DFT results

Q: What does optB88-vdW give for rutile molybdenum dioxide (space group P4$_{2}$/mnm, tetragonal) (strained +3.6% in shear between [110] and [001])?
A: The net spin moment is 0.6 μB/atom.

Task: estimate the HSE06+D3(BJ) result for S4 Sn1 V1 (space group R3m, rhombohedral).
Answer: net spin moment 0.2 μB/atom

Task: estimate the PBEsol result for Ag2 Co1 S4 Sn1 (space group I$\bar{4}$2m, tetragonal) ((100)-plane biaxial strain: -1.6%).
Answer: net spin moment 0.0 μB/atom

Task: estimate the SOGGA result for Mg1 Ni1 Pt2 (space group C2/m, monoclinic).
Answer: net spin moment 0.2 μB/atom

Q: What does LDA+SOC give for Co1 In1 Mn1 Ni1 (space group F$\bar{4}$3m, cubic)?
A: The net spin moment is 1.2 μB/atom.

Q: What does LDA give for C1 N4 Ta4 Ti1 (space group P3m1, trigonal)?
A: The net spin moment is 0.0 μB/atom.

Task: estimate the PBEsol result for Ni4 W1 (space group I4/mmm, tetragonal).
Answer: net spin moment 0.2 μB/atom

Q: What does r2SCAN give for Pd3 V1 (space group Pm$\bar{3}$m, cubic) (+2.25% strain along the [111] axis, no transverse cell relaxation) (remark: not the ground state)?
A: The net spin moment is 0.4 μB/atom.

Q: What does rSCAN give for Cs1 F6 Fe1 (space group R$\bar{3}$m, rhombohedral)?
A: The net spin moment is 0.4 μB/atom.

Q: What does r2SCAN give for Ag1 Co1 Ir1 Ni1 (space group Pmm2, orthorhombic) (-1% [010] uniaxial strain)?
A: The net spin moment is 0.9 μB/atom.

Task: estimate the r2SCAN result for HfVTi2S8 (space group P3m1).
Answer: net spin moment 0.1 μB/atom

Q: What does HSE06 give for Sr2K2NiO2S2 (space group I4/mmm)?
A: The net spin moment is 0.2 μB/atom.